Relaxed structures from a DFT study of a Ge vacancy near the interface of SiO2 on Si0.75Ge0.25(110) strained to Si

They can include metastable forms and reference structures, such as a clean host or a free molecule. Learned potentials proposed many of the starting structures, and made any amorphous part.

A periodic cell (Ge23H6O73Si128, charge -2), relaxed in r2SCAN:
230
Lattice="10.8886 0 0 0 11.5491 0 -0.1192 0.8476 31.2664" pbc="T T T"
Si 1.475 4.1 0.574
Si 1.453 0.329 0.663
Si 7.892 2.168 0.673
Si 2.826 6.043 0.734
Si 7.919 6.084 0.665
Si 1.424 7.901 0.679
Si 2.684 9.886 0.75
Si 2.864 2.205 0.807
Si 8.032 9.94 0.836
Si 6.586 0.22 0.872
Si 6.633 4.14 0.881
Si 6.662 8.042 0.882
Si 10.839 0.306 2.544
Si 9.444 2.211 2.499
Si 10.866 4.126 2.478
Si 9.444 6.027 2.498
Ge 10.857 7.952 2.59
Si 3.935 9.91 2.743
Si 9.486 9.924 2.659
Si 5.301 0.251 2.804
Si 3.996 2.185 2.826
Si 3.968 6.052 2.79
Ge 5.344 7.997 2.842
Ge 5.353 4.131 2.864
Si 8.103 2.203 4.514
Si 1.231 4.167 4.521
Si 8.147 6.046 4.535
Si 1.166 0.272 4.597
Si 6.736 0.291 4.641
Si 1.242 7.939 4.639
Ge 8.125 9.898 4.645
Ge 2.557 2.199 4.688
Si 6.794 4.14 4.727
Si 2.621 6.048 4.709
Si 6.759 7.938 4.737
Ge 2.587 9.904 4.687
Ge 9.388 2.194 6.541
Ge 10.815 4.154 6.521
Si 9.428 6.089 6.514
Si 10.763 0.243 6.573
Si 5.417 0.257 6.588
Ge 4.038 2.212 6.628
Si 5.404 4.171 6.637
Si 10.804 7.98 6.573
Si 4.044 9.893 6.605
Si 9.428 9.865 6.639
Si 3.975 6.043 6.689
Si 5.367 7.944 6.654
Ge 1.332 0.267 8.485
Si 6.779 0.264 8.504
Si 8.03 2.243 8.534
Si 1.317 4.143 8.472
Ge 8.045 6.059 8.483
Si 1.314 7.961 8.464
Si 2.704 9.856 8.538
Si 2.668 2.236 8.565
Si 6.614 4.157 8.642
Si 8.043 9.835 8.566
Si 6.576 7.935 8.687
Ge 2.717 6.05 8.803
Si 9.489 2.2 10.389
Si 0.01 4.08 10.406
Ge 9.556 6.06 10.399
Si 0.034 8.024 10.422
Si 9.509 9.888 10.415
Ge 5.413 11.815 10.444
Si 10.835 11.818 10.436
Si 4.038 2.207 10.472
Si 4.059 9.865 10.485
Ge 5.159 4.309 10.633
Si 5.171 7.822 10.681
Si 3.344 6.106 11.464
Si 1.596 4.284 12.151
Si 1.581 7.865 12.206
Si 8.156 2.205 12.31
Si 1.358 11.816 12.344
Si 2.682 2.2 12.365
Si 6.784 4.087 12.388
Ge 8.137 6.056 12.372
Si 6.745 8.006 12.433
Si 2.713 9.911 12.396
Ge 8.182 9.893 12.381
Si 6.812 11.84 12.388
Ge 4.116 6.082 13.999
Si 0.197 4.221 14.124
Ge 9.645 2.281 14.169
Si 9.625 6.069 14.233
Si 0.153 7.926 14.18
Si 4.104 2.193 14.258
Si 5.463 4.11 14.31
Si 9.606 9.815 14.297
Ge 0.051 11.787 14.324
Si 5.454 11.834 14.297
Si 5.465 8.007 14.398
Si 4.085 9.915 14.352
Si 1.537 4.129 16.068
Si 2.853 6.04 16.065
Ge 8.168 6.063 16.141
Si 2.834 2.18 16.218
Ge 8.299 2.227 16.192
Si 6.817 4.105 16.213
Si 8.184 9.886 16.197
Si 6.87 11.829 16.179
Ge 1.397 7.953 16.259
Si 2.766 9.928 16.337
Si 1.411 11.858 16.302
Si 6.765 8.022 16.366
Si 0.255 4.202 17.982
Si 9.59 5.949 18.005
Si 4.208 2.189 18.147
Si 9.731 2.34 18.119
Si 4.107 5.992 18.064
Si 9.486 9.973 18.125
Si 5.551 11.798 18.139
Si 5.532 4.125 18.173
Si 10.754 7.977 18.162
Si 0.029 11.826 18.225
Si 5.349 7.947 18.325
Si 4.069 9.992 18.333
O 8.694 5.526 19.342
H 3.323 2.162 19.354
O 8.712 2.777 19.356
O 1.089 4.314 19.43
O 3.141 5.965 19.414
O 8.597 10.091 19.532
O 6.503 11.726 19.498
O 6.457 4.137 19.558
O 0.911 11.606 19.612
O 3.213 10.325 19.735
O 6.105 7.648 19.796
Si 8.036 4.15 19.892
Si 1.977 5.333 20.322
Si 0.367 7.925 20.437
Si 7.486 10.846 20.419
Si 1.84 10.662 20.54
O 1.102 6.55 20.932
O 1.165 9.25 20.945
H 9.94 7.95 21.114
Si 6.133 8.194 21.304
O 6.704 9.707 21.276
O 8.306 4.142 21.471
O 8.127 11.875 21.5
O 2.58 4.525 21.585
O 1.993 11.453 21.947
O 4.657 8.251 21.998
O 6.992 7.218 22.305
O 4.989 3.974 22.546
O 3.107 2.111 22.562
Si 3.387 3.699 22.679
Si 8.749 4.6 22.928
Si 7.729 0.822 22.982
O 6.631 2 22.992
O 9.199 6.163 23.032
Si 2.105 0.982 23.139
O 9.991 3.721 23.451
Si 8.104 7.271 23.494
O 0.73 1.688 23.645
Si 6.106 3.404 23.581
Si 4.463 8.353 23.6
O 8.434 8.861 23.681
O 9.054 1.273 23.767
O 7.395 4.36 23.813
O 7.042 11.16 23.774
O 3.222 9.295 23.98
Si 10.227 2.292 24.178
O 2.951 4.076 24.21
O 4.115 6.88 24.205
O 5.831 8.931 24.267
Si 7.244 9.715 24.418
O 2.712 11.795 24.46
H 0.405 9.222 24.761
O 0.808 10.09 24.834
O 5.341 3.269 25.018
Si 2.408 10.285 24.97
O 7.807 6.844 25.055
Si 3.886 3.801 25.515
Si 3.589 6.701 25.732
O 10.112 2.543 25.787
O 1.983 6.963 25.836
O 7.604 9.941 25.979
O 10.264 7.166 26.129
O 3.984 5.231 26.281
Si 8.786 6.483 26.3
O 9.054 4.888 26.351
O 3.231 2.692 26.478
O 2.885 10.039 26.506
H 6.624 12.248 26.488
O 4.345 7.833 26.589
Si 0.787 7.054 26.925
Si 9.452 3.443 26.966
Si 6.764 10.888 27.01
O 5.325 10.228 27.226
Si 4.061 9.259 27.302
O 8.122 2.806 27.649
O 8.108 7.052 27.65
O 1.362 1.33 27.798
Si 2.643 2.302 27.924
O 0.859 5.785 27.895
O 0.997 8.336 27.87
O 10.478 3.597 28.211
O 7.483 10.911 28.454
O 9.861 12.052 28.583
O 2.179 3.662 28.68
O 9.68 9.453 28.725
O 3.743 1.512 28.813
Si 0.791 4.481 28.827
O 7.37 4.966 28.927
O 3.818 8.869 28.857
Si 7.439 3.367 29.017
Si 7.396 6.564 29.017
Si 0.54 12.146 28.981
O 5.911 2.866 29.094
O 5.882 7.147 29.099
Si 0.358 9.202 29.063
O 1.114 10.635 29.124
Si 8.928 10.834 29.125
Si 4.775 2.08 29.926
Si 4.731 7.991 29.884
O 8.283 2.93 30.338
O 8.276 6.998 30.316
O 0.667 1.351 30.406
O 0.552 4.872 30.372
O 0.487 8.517 30.514
O 3.753 6.991 30.701
O 8.832 10.908 30.728
O 5.492 0.916 30.783
O 3.942 3.046 30.917
O 5.485 9.015 30.875
H 3.507 10.76 30.872
H 5.548 5.025 31.021

A periodic cell (Ge23H6O73Si128, charge -2), relaxed in r2SCAN:
230
Lattice="10.8886 0 0 0 11.5491 0 -0.1192 0.8476 31.2664" pbc="T T T"
Si 1.535 4.1 0.57
Si 8.008 6.092 0.644
Si 1.525 0.328 0.657
Si 7.977 2.168 0.657
Si 2.894 6.042 0.719
Si 1.499 7.906 0.693
Si 2.765 9.888 0.744
Si 2.931 2.21 0.802
Si 8.102 9.941 0.834
Si 6.662 0.227 0.869
Si 6.727 4.145 0.857
Si 6.739 8.041 0.861
Si 0.045 0.304 2.544
Si 9.536 2.206 2.488
Si 0.065 4.125 2.496
Si 9.535 6.029 2.49
Ge 0.06 7.954 2.618
Si 4.033 9.909 2.731
Si 9.574 9.927 2.651
Si 5.396 0.253 2.812
Si 4.088 2.187 2.814
Ge 5.451 4.129 2.835
Si 4.06 6.046 2.76
Ge 5.435 7.992 2.818
Si 8.211 2.197 4.508
Si 1.335 4.161 4.545
Si 8.25 6.044 4.531
Si 1.291 0.271 4.579
Ge 8.232 9.898 4.647
Si 6.834 0.289 4.657
Ge 2.672 2.199 4.689
Si 6.9 4.131 4.688
Si 2.725 6.043 4.681
Si 1.351 7.94 4.668
Si 6.864 7.941 4.702
Ge 2.7 9.901 4.682
Si 0.016 0.242 6.545
Ge 9.523 2.172 6.525
Si 9.547 6.085 6.511
Si 5.529 0.25 6.619
Ge 4.135 2.204 6.646
Si 5.526 4.148 6.593
Ge 0.042 4.155 6.565
Si 4.121 6.037 6.619
Si 0.038 7.968 6.621
Si 5.488 7.961 6.614
Si 4.138 9.894 6.616
Si 9.572 9.881 6.627
Ge 1.392 0.265 8.511
Si 8.196 2.199 8.524
Si 6.832 4.099 8.524
Ge 8.193 6.057 8.484
Si 2.779 9.865 8.549
Si 6.874 0.254 8.559
Si 2.742 2.225 8.578
Si 1.392 4.126 8.572
Si 1.403 7.966 8.566
Si 6.808 8.001 8.563
Si 8.236 9.867 8.567
Ge 2.812 6.043 8.667
Si 4.043 2.22 10.513
Si 9.574 2.221 10.452
Ge 5.442 4.159 10.454
Ge 9.62 6.046 10.473
Si 5.46 7.954 10.485
Si 4.073 9.846 10.514
Si 9.626 9.832 10.495
Si -0.011 11.807 10.468
Ge 5.422 11.815 10.473
Si 0.129 4.112 10.565
Si 0.189 7.935 10.596
Si 4.08 6.089 10.752
Si 8.149 2.198 12.332
Si 2.646 2.199 12.415
Si 6.779 4.089 12.41
Ge 8.132 6.059 12.41
Si 6.738 8.006 12.448
Si 2.701 9.901 12.447
Ge 8.18 9.888 12.398
Si 1.35 11.806 12.379
Si 6.804 11.836 12.415
Si 1.542 4.27 12.506
Si 1.554 7.872 12.612
Ge 3.42 6.125 13.39
Si 5.198 4.218 14.137
Si 5.199 7.899 14.235
Si 4.059 2.182 14.281
Ge 9.513 2.235 14.265
Si 0.024 4.145 14.302
Si 9.541 6.064 14.326
Si 5.415 11.837 14.322
Si -0.016 7.989 14.374
Si 4.05 9.933 14.377
Si 9.475 9.86 14.387
Ge -0.01 11.783 14.357
Si 2.737 6.069 15.971
Si 6.577 4.175 16.093
Si 2.749 2.188 16.231
Ge 8.082 2.255 16.207
Si 1.449 4.142 16.173
Ge 8.008 6.071 16.17
Si 7.977 9.866 16.214
Si 6.529 7.976 16.257
Si 2.681 9.92 16.345
Si 6.723 11.835 16.252
Si 1.338 11.858 16.329
Ge 1.293 7.948 16.382
Si 0.129 4.194 18.049
Si 9.457 5.947 18.029
Si 3.925 6.003 18.017
Si 9.566 2.352 18.118
Si 5.372 4.155 18.116
Si 9.333 9.946 18.117
Si 4.083 2.203 18.175
Si 10.612 7.976 18.232
Si 5.407 11.809 18.202
Si 10.77 11.816 18.202
Si 5.198 7.935 18.303
Si 3.948 9.989 18.349
H 3.177 2.217 19.367
O 8.574 2.768 19.385
O 8.599 5.525 19.39
O 2.955 5.945 19.367
O 6.339 4.176 19.473
O 0.891 4.311 19.539
O 8.478 10.111 19.535
O 0.731 11.589 19.613
O 6.376 11.748 19.55
O 3.042 10.296 19.721
O 6.021 7.657 19.752
Si 7.896 4.153 19.888
Si 1.845 5.338 20.355
Si 7.38 10.857 20.437
Si 0.226 7.926 20.504
Si 1.686 10.662 20.536
O 1.006 6.571 20.991
O 1.007 9.269 20.997
H 9.817 7.937 21.211
Si 6.068 8.177 21.27
O 6.613 9.701 21.284
O 8.103 4.135 21.479
O 8.054 11.869 21.514
O 2.524 4.551 21.599
O 1.908 11.477 21.919
O 4.599 8.212 21.982
O 6.947 7.209 22.267
O 3.056 2.123 22.555
O 4.94 3.979 22.555
Si 3.335 3.712 22.682
Si 8.659 4.584 22.902
Si 7.673 0.816 22.998
O 6.583 2 23.01
O 9.145 6.136 22.984
Si 2.054 0.986 23.119
O 9.909 3.688 23.377
Si 8.075 7.268 23.445
O 0.682 1.69 23.626
Si 6.058 3.406 23.589
Si 4.433 8.335 23.583
O 8.398 8.862 23.62
O 9.003 1.25 23.789
O 7.343 4.361 23.849
O 6.982 11.155 23.788
O 3.198 9.284 23.971
Si 10.177 2.288 24.148
O 2.91 4.078 24.221
O 4.1 6.866 24.205
O 5.805 8.907 24.246
Si 7.215 9.697 24.39
O 2.671 11.789 24.431
H 0.405 9.195 24.756
O 0.793 10.065 24.868
O 5.299 3.26 25.025
O 7.829 6.863 25.027
Si 2.394 10.281 24.961
Si 3.853 3.804 25.519
Si 3.592 6.702 25.737
O 10.116 2.57 25.755
O 1.989 6.972 25.841
O 7.609 9.9 25.949
O 10.287 7.191 26.134
O 9.081 4.911 26.337
O 3.97 5.23 26.29
Si 8.806 6.505 26.272
O 3.213 2.695 26.489
O 2.902 10.051 26.494
H 6.707 12.237 26.484
O 4.356 7.837 26.585
Si 9.477 3.464 26.944
Si 0.804 7.061 26.936
Si 6.804 10.867 26.987
O 5.344 10.249 27.194
Si 4.085 9.273 27.284
O 8.154 2.817 27.63
O 8.126 7.066 27.624
O 1.393 1.322 27.821
Si 2.664 2.304 27.946
O 0.876 5.789 27.904
O 1.043 8.329 27.897
O 10.505 3.603 28.195
O 7.522 10.861 28.435
O 9.895 12.035 28.576
O 2.198 3.659 28.708
O 9.725 9.431 28.737
O 3.783 1.526 28.825
Si 0.81 4.482 28.833
O 3.873 8.892 28.849
O 7.429 4.972 28.926
Si 7.49 3.373 29.005
Si 7.444 6.572 28.999
Si 0.567 12.136 28.996
O 5.963 2.872 29.09
O 5.929 7.148 29.087
Si 0.401 9.193 29.087
O 1.15 10.629 29.149
Si 8.965 10.812 29.113
Si 4.831 2.09 29.926
Si 4.786 8.004 29.865
O 8.346 2.926 30.317
O 8.339 7.011 30.289
O 0.692 1.341 30.423
O 0.578 4.869 30.385
O 0.531 8.521 30.545
O 3.808 7.002 30.68
O 8.878 10.909 30.715
O 5.551 0.931 30.791
O 4.013 3.067 30.917
O 5.555 9.016 30.861
H 3.581 10.754 30.861
H 5.639 5.032 30.999

A periodic cell (Ge23H6O73Si128, charge -2), relaxed in r2SCAN:
230
Lattice="10.8886 0 0 0 11.5491 0 -0.1192 0.8476 31.2664" pbc="T T T"
Si 1.473 4.1 0.575
Si 1.454 0.329 0.667
Si 7.89 2.165 0.681
Si 2.824 6.041 0.741
Si 7.918 6.082 0.667
Si 1.425 7.901 0.675
Si 2.863 2.206 0.812
Si 2.684 9.885 0.753
Si 8.032 9.938 0.838
Si 6.584 0.217 0.877
Si 6.633 4.138 0.885
Si 6.662 8.041 0.885
Si 10.838 0.304 2.546
Si 9.443 2.209 2.505
Si 10.864 4.125 2.479
Si 9.442 6.026 2.499
Ge 10.856 7.951 2.587
Si 3.933 9.909 2.746
Si 9.484 9.922 2.662
Si 5.299 0.249 2.808
Si 3.995 2.184 2.829
Si 3.967 6.051 2.796
Ge 5.342 7.996 2.844
Ge 5.352 4.13 2.867
Si 8.102 2.203 4.518
Si 1.229 4.167 4.523
Si 8.146 6.045 4.537
Si 1.164 0.272 4.599
Si 6.734 0.291 4.645
Si 1.24 7.939 4.638
Ge 8.123 9.897 4.648
Ge 2.555 2.199 4.69
Si 6.792 4.14 4.731
Si 2.618 6.047 4.714
Si 6.757 7.937 4.739
Ge 2.584 9.903 4.69
Ge 9.387 2.194 6.545
Ge 10.813 4.154 6.523
Si 9.426 6.089 6.516
Si 10.761 0.243 6.575
Si 5.414 0.257 6.591
Ge 4.036 2.212 6.63
Si 5.402 4.171 6.64
Si 10.802 7.98 6.573
Si 4.042 9.892 6.607
Si 9.426 9.865 6.642
Si 3.974 6.043 6.694
Si 5.366 7.944 6.657
Ge 1.331 0.267 8.487
Si 6.777 0.264 8.506
Si 8.028 2.243 8.537
Si 1.314 4.142 8.475
Ge 8.043 6.06 8.485
Si 1.311 7.962 8.466
Si 2.703 9.856 8.54
Si 2.667 2.236 8.568
Si 6.613 4.157 8.644
Si 8.042 9.835 8.568
Si 6.575 7.936 8.688
Ge 2.712 6.05 8.805
Si 9.488 2.2 10.392
Si 0.007 4.08 10.409
Ge 9.555 6.06 10.4
Si 0.032 8.025 10.424
Si 9.508 9.889 10.417
Ge 5.412 11.816 10.448
Si 10.834 11.818 10.439
Si 4.037 2.207 10.475
Si 4.058 9.865 10.488
Ge 5.159 4.309 10.636
Si 5.171 7.822 10.682
Si 3.343 6.105 11.455
Si 1.596 4.284 12.152
Si 1.581 7.864 12.206
Si 8.156 2.205 12.313
Si 1.358 11.816 12.347
Si 2.681 2.201 12.368
Si 6.783 4.088 12.391
Ge 8.136 6.056 12.374
Si 6.744 8.006 12.435
Si 2.713 9.911 12.399
Ge 8.181 9.893 12.383
Si 6.812 11.841 12.391
Ge 4.115 6.081 13.999
Si 0.197 4.22 14.126
Ge 9.645 2.28 14.172
Si 9.626 6.069 14.235
Si 0.154 7.925 14.181
Si 4.105 2.193 14.261
Si 5.463 4.111 14.312
Si 9.606 9.815 14.299
Ge 0.052 11.786 14.327
Si 5.454 11.833 14.301
Si 5.465 8.006 14.399
Si 4.085 9.914 14.355
Si 1.539 4.129 16.069
Si 2.856 6.038 16.068
Ge 8.168 6.063 16.142
Si 2.836 2.18 16.221
Ge 8.298 2.225 16.195
Si 6.818 4.104 16.215
Si 8.184 9.886 16.197
Si 6.867 11.827 16.185
Ge 1.401 7.952 16.258
Si 2.769 9.927 16.342
Si 1.413 11.857 16.305
Si 6.765 8.022 16.367
Si 0.257 4.202 17.983
Si 9.592 5.948 18.005
Si 9.732 2.34 18.121
Si 4.11 5.991 18.067
Si 9.488 9.974 18.123
Si 5.548 11.796 18.147
Si 4.209 2.189 18.151
Si 5.535 4.125 18.174
Si 10.757 7.978 18.159
Si 0.03 11.827 18.226
Si 5.352 7.946 18.327
Si 4.066 9.987 18.343
O 8.696 5.526 19.341
H 3.322 2.166 19.357
O 8.715 2.777 19.359
O 1.093 4.314 19.43
O 3.148 5.963 19.419
O 8.602 10.092 19.531
O 6.506 11.728 19.503
O 6.459 4.137 19.56
O 0.907 11.605 19.617
O 3.2 10.308 19.745
O 6.118 7.645 19.792
Si 8.039 4.151 19.894
Si 1.981 5.332 20.323
Si 0.36 7.918 20.434
Si 7.491 10.845 20.419
Si 1.828 10.656 20.547
O 1.106 6.551 20.931
O 1.137 9.252 20.966
H 9.93 7.93 21.104
Si 6.149 8.188 21.301
O 6.711 9.705 21.274
O 8.31 4.146 21.471
O 8.137 11.87 21.501
O 2.581 4.524 21.588
O 4.674 8.237 21.997
O 1.969 11.44 21.963
O 7.016 7.217 22.298
O 4.992 3.962 22.543
O 3.102 2.105 22.552
Si 3.39 3.694 22.678
Si 8.752 4.598 22.931
Si 7.735 0.814 22.984
O 6.642 1.996 22.991
O 9.212 6.157 23.039
Si 2.107 0.981 23.145
O 9.989 3.709 23.449
Si 8.12 7.27 23.496
Si 6.111 3.398 23.58
Si 4.483 8.345 23.599
O 0.73 1.677 23.658
O 8.453 8.862 23.678
O 9.062 1.255 23.774
O 7.395 4.358 23.811
O 7.045 11.151 23.771
O 3.258 9.313 23.967
H 0.444 9.622 24.13
Si 10.225 2.287 24.186
O 2.957 4.064 24.21
O 4.119 6.878 24.204
O 5.854 8.913 24.267
Si 7.259 9.709 24.42
O 2.715 11.787 24.457
O 0.849 9.923 24.947
O 5.346 3.257 25.015
Si 2.432 10.272 24.976
O 7.805 6.846 25.052
Si 3.894 3.794 25.516
Si 3.588 6.694 25.73
O 10.108 2.54 25.793
O 1.985 6.938 25.829
O 7.617 9.943 25.979
O 10.254 7.143 26.136
O 9.025 4.876 26.347
O 4 5.225 26.275
Si 8.777 6.476 26.302
O 3.237 2.688 26.48
O 2.903 10.059 26.513
H 6.617 12.239 26.492
O 4.336 7.831 26.588
Si 0.785 7.066 26.908
Si 9.447 3.443 26.971
Si 6.772 10.881 27.014
O 5.342 10.205 27.235
Si 4.065 9.254 27.308
O 8.092 7.046 27.649
O 8.126 2.795 27.662
O 1.361 1.337 27.8
Si 2.642 2.309 27.927
O 0.864 5.808 27.902
O 1.006 8.348 27.854
O 10.479 3.614 28.207
O 7.491 10.911 28.457
O 9.866 12.052 28.589
O 2.18 3.672 28.674
O 9.687 9.452 28.729
O 3.739 1.517 28.819
Si 0.794 4.498 28.821
O 7.373 4.959 28.936
O 3.817 8.864 28.862
Si 7.441 3.361 29.026
Si 7.392 6.559 29.02
Si 0.544 12.148 28.984
O 5.912 2.863 29.102
O 5.876 7.137 29.106
Si 0.368 9.203 29.053
O 1.121 10.638 29.124
Si 8.935 10.831 29.13
Si 4.773 2.081 29.932
Si 4.729 7.986 29.889
O 8.285 2.925 30.348
O 8.272 6.998 30.318
O 0.671 1.352 30.41
O 0.555 4.875 30.372
O 0.502 8.514 30.504
O 3.753 6.989 30.71
O 8.834 10.905 30.732
O 5.487 0.916 30.79
O 3.941 3.049 30.921
O 5.485 9.012 30.877
H 3.509 10.76 30.877
H 5.546 5.021 31.025

A periodic cell (Ge23H6O73Si128, charge -1, net moment 1 μB), relaxed in r2SCAN:
230
Lattice="10.8886 0 0 0 11.5491 0 -0.1192 0.8476 31.2664" pbc="T T T"
Si 1.508 0.304 0.643
Si 7.951 2.138 0.642
Si 1.518 4.078 0.557
Si 7.981 6.061 0.644
Si 2.874 6.019 0.683
Si 1.476 7.882 0.667
Si 2.741 9.863 0.729
Si 2.912 2.186 0.79
Si 6.701 4.113 0.847
Si 8.084 9.916 0.823
Si 6.64 0.196 0.856
Si 6.72 8.016 0.858
Si 0.023 0.271 2.53
Si 9.511 2.167 2.468
Si 0.037 4.086 2.472
Si 9.513 5.995 2.477
Ge 0.032 7.924 2.588
Si 9.552 9.896 2.644
Si 4.045 6.018 2.711
Si 3.998 9.879 2.722
Si 5.366 0.217 2.798
Si 4.061 2.151 2.804
Ge 5.421 4.093 2.822
Ge 5.408 7.969 2.812
Si 8.179 2.149 4.48
Si 1.305 4.116 4.511
Si 8.216 6.008 4.506
Si 1.25 0.235 4.576
Si 6.801 0.246 4.641
Si 2.688 6.009 4.602
Si 1.316 7.906 4.633
Ge 8.207 9.865 4.637
Ge 2.645 2.153 4.678
Si 6.881 4.086 4.666
Si 6.841 7.912 4.689
Ge 2.661 9.867 4.672
Si 10.859 0.205 6.546
Ge 9.462 2.126 6.509
Ge -0.016 4.104 6.508
Si 4.123 5.991 6.484
Si 9.503 6.049 6.483
Si 5.51 0.181 6.612
Ge 4.119 2.145 6.629
Si 5.502 4.093 6.563
Si -0.009 7.931 6.577
Si 5.464 7.933 6.596
Si 9.531 9.839 6.627
Si 4.096 9.851 6.608
Ge 2.752 5.995 8.423
Si 8.103 2.133 8.499
Si 2.713 2.174 8.548
Si 1.345 4.062 8.485
Si 6.77 4.077 8.525
Ge 8.139 6.03 8.451
Si 1.361 7.919 8.502
Si 2.743 9.815 8.547
Ge 1.356 11.765 8.507
Si 6.762 7.973 8.572
Si 8.268 9.787 8.622
Si 6.842 11.711 8.568
Si 9.475 2.103 10.405
Si -0.038 3.997 10.397
Ge 9.595 6.021 10.41
Si 3.992 6.094 10.446
Si 4.022 2.181 10.482
Ge 5.381 4.135 10.48
Si 5.39 7.976 10.501
Si -0.017 11.743 10.486
Ge 5.378 11.752 10.483
Si 0.375 7.734 10.647
Si 9.731 9.694 10.56
Si 3.942 9.819 10.582
Si 2.308 6.333 12.081
Si 8.107 2.2 12.325
Si 1.313 4.189 12.306
Si 2.667 2.233 12.391
Si 6.774 4.135 12.409
Ge 8.168 6.075 12.393
Si 6.74 7.997 12.435
Ge 8.207 9.873 12.407
Si 1.357 11.816 12.397
Si 6.79 11.817 12.408
Si 2.517 9.774 12.523
Ge 3.853 6.236 14.109
Ge 9.509 2.292 14.244
Si 5.305 4.214 14.241
Si 0.189 8.112 14.193
Si 4.052 2.235 14.281
Si -0.001 4.234 14.264
Si 9.629 6.226 14.275
Si 5.402 11.865 14.313
Si 5.362 8.08 14.357
Si 9.529 9.861 14.392
Si 3.984 9.98 14.373
Ge -0.021 11.837 14.354
Si 1.444 4.162 16.129
Ge 8.096 6.141 16.142
Si 2.761 2.225 16.238
Ge 8.135 2.288 16.224
Si 6.678 4.223 16.173
Si 2.689 6.122 16.193
Si 8.061 9.949 16.237
Si 6.745 11.882 16.238
Ge 1.261 8.047 16.345
Si 1.339 11.902 16.329
Si 6.653 8.063 16.354
Si 2.697 9.972 16.382
Si 0.161 4.245 18.041
Si 9.496 5.998 18.03
Si 9.618 2.389 18.138
Si 4.002 6.056 18.138
Si 4.114 2.249 18.176
Si 5.424 4.193 18.173
Si 10.641 8.026 18.245
Si 9.379 10.01 18.156
Si -0.069 11.864 18.238
Si 5.445 11.857 18.201
Si 5.263 8.003 18.346
Si 3.985 10.041 18.372
H 3.205 2.259 19.364
O 8.607 2.808 19.381
O 8.594 5.562 19.354
O 6.366 4.182 19.541
O 0.993 4.37 19.485
O 3.05 6.022 19.488
O 6.417 11.794 19.54
O 8.503 10.147 19.558
O 0.806 11.64 19.627
O 6.072 7.715 19.787
O 3.104 10.344 19.754
Si 7.937 4.189 19.908
Si 1.884 5.379 20.392
Si 0.255 7.967 20.519
Si 7.404 10.906 20.454
Si 1.74 10.7 20.563
O 1.003 6.593 20.998
O 1.058 9.3 20.992
H 9.841 7.997 21.214
Si 6.093 8.233 21.309
O 6.625 9.762 21.302
O 8.206 4.182 21.483
O 8.075 11.924 21.52
O 2.508 4.561 21.636
O 1.943 11.503 21.947
O 4.617 8.258 21.999
O 6.973 7.259 22.29
O 3.09 2.144 22.579
O 4.948 4.021 22.567
Si 3.348 3.735 22.712
Si 8.7 4.633 22.929
Si 7.691 0.863 23.008
O 6.6 2.046 23.008
O 9.172 6.19 23.011
Si 2.08 1.016 23.148
O 9.944 3.742 23.423
Si 8.092 7.311 23.478
O 0.705 1.728 23.632
Si 6.073 3.449 23.596
Si 4.441 8.371 23.604
O 8.412 8.904 23.658
O 9.025 1.3 23.786
O 7.359 4.407 23.835
O 7.006 11.2 23.798
O 3.199 9.31 23.989
Si 10.204 2.324 24.164
O 2.923 4.1 24.248
O 4.117 6.894 24.211
O 5.813 8.955 24.257
Si 7.223 9.744 24.414
O 2.682 11.815 24.461
H 0.381 9.24 24.825
O 0.788 10.107 24.858
O 5.322 3.295 25.035
O 7.825 6.886 25.046
Si 2.389 10.305 24.978
Si 3.874 3.825 25.541
Si 3.602 6.721 25.741
O 10.134 2.576 25.773
O 1.997 6.976 25.838
O 7.598 9.947 25.975
O 10.289 7.182 26.13
O 9.068 4.91 26.334
O 3.99 5.255 26.305
Si 8.806 6.505 26.281
H 6.681 0.726 26.521
O 3.234 2.709 26.503
O 2.881 10.061 26.511
O 4.359 7.863 26.585
Si 9.469 3.466 26.949
Si 0.808 7.054 26.929
Si 6.781 10.902 27.015
O 5.322 10.28 27.212
Si 4.072 9.291 27.293
O 8.142 2.811 27.621
O 8.133 7.058 27.639
O 1.379 1.323 27.807
Si 2.655 2.299 27.943
O 0.885 5.782 27.897
O 1.032 8.327 27.885
O 10.485 3.609 28.206
O 7.498 10.88 28.464
O 9.879 12.036 28.574
O 2.186 3.648 28.715
O 9.706 9.434 28.719
O 3.76 1.506 28.826
Si 0.802 4.479 28.828
O 7.402 4.957 28.926
O 3.858 8.893 28.853
Si 7.471 3.358 28.995
Si 7.431 6.557 28.999
Si 0.554 12.134 28.981
O 5.948 2.846 29.083
O 5.919 7.142 29.079
Si 0.382 9.191 29.069
O 1.133 10.626 29.139
Si 8.952 10.813 29.115
Si 4.815 2.066 29.919
Si 4.767 7.986 29.853
O 8.326 2.905 30.308
O 8.32 6.987 30.297
O 0.679 1.333 30.413
O 0.56 4.865 30.38
O 0.505 8.51 30.525
O 3.78 6.97 30.642
O 8.883 10.89 30.721
O 5.529 0.9 30.782
O 4.003 3.042 30.92
O 5.522 8.983 30.874
H 3.571 10.729 30.859
H 5.61 5.009 30.994
